According to r2SCAN+U, FeGa2F9 (P-3m1) has a magnetic moment of 0.00 Bohr magnetons per atom.
According to r²SCAN, Co4Rh3 (I4/mmm) has a magnetic moment of 1.49 Bohr magnetons per atom.
According to r²SCAN, Sc3Co7Ni2 (R-3m) has a magnetic moment of 0.82 Bohr magnetons per atom.
According to r²SCAN, Cd2LiK3F9 (#164) has a magnetic moment of 0.07 Bohr magnetons per atom.